DFT (LDA) gives Tl2TeCl6 in Fm-3m (-1% uniaxial strain along [001]) an electron effective mass m* of 0.42 m₀. DFT-PBE predicts that Ag3AsSe3 in R3c (under biaxial strain of -2% in the (0001) plane) has an electron effective mass m* of 0.35 m₀. DFT-PBE gives TaBiPb2O6 in Amm2 an electron effective mass m* of 0.53 m₀. DFT (LDA) gives Mg2Ge2N3Cl3 in R3 an electron effective mass m* of 0.36 m₀. optB88-vdW predicts that Pb2Si3C5 in P3m1 has an electron effective mass m* of 0.37 m₀. RPBE predicts that MgBi2TiO6 in R3 (+1.6% biaxial strain in the (0001) plane, other dimensions held) has an electron effective mass m* of 1.01 m₀. DFT-PBEsol predicts that GaScB2N4 in P-42m (uniaxial strain ∥ [110]: -0.8%) has an electron effective mass m* of 1.15 m₀. DFT-PBE predicts that GaInCdO4 in Imma (under biaxial strain of -1.5% in the (100) plane) has an electron effective mass m* of 0.17 m₀. DFT (LDA) predicts that Pb5Cd3O8 in Imm2 has an electron effective mass m* of 0.45 m₀. vdW-DF-cx predicts that Sn5O6 in P21/c (uniaxial strain ∥ [001]: +2.4%) has an electron effective mass m* of 0.65 m₀. rSCAN predicts that In2Sc4YN7 in Cm has an electron effective mass m* of 0.40 m₀. DFT-r2SCAN gives beta-Li3PO4 an electron effective mass m* of 0.61 m₀. optB88-vdW gives Sc2GeSiO7 in Cm an electron effective mass m* of 2.21 m₀. DFT-r2SCAN predicts that Na5LiS6 in Amm2 (-0.75% biaxial strain in the (001) plane) has an electron effective mass m* of 0.37 m₀. LAK predicts that CoIn2Li3O6 in C2/m (remark: doubtful) has an electron effective mass m* of 2.00 m₀. vdW-DF-C09 predicts that SnTiSr2O6 in Fm-3m (with the lattice vectors of Ba2TiSnO6) has an electron effective mass m* of 0.45 m₀.